La2Rh2Pd2BiSbAs2 (space group P21/m), superlattice with a 2 + 2 repeat
functional: r²SCAN
calculated VBM–CBM gap: 0.00 eV

PtGe2 (space group Pnnm)
functional: SevenNet-0 (machine-learned potential)
E_f: -0.37 eV atom⁻¹

SrCu3Si (space group P4/nmm)
functional: GGA-PBEsol
calculated VBM–CBM gap: 0.00 eV

ordered Cr2As0.5P0.5 (space group P4/nmm), superlattice with a 2 + 2 repeat
functional: DFT-LDA
remark: not the ground state
atomic volume: 13.3 Å³ per atom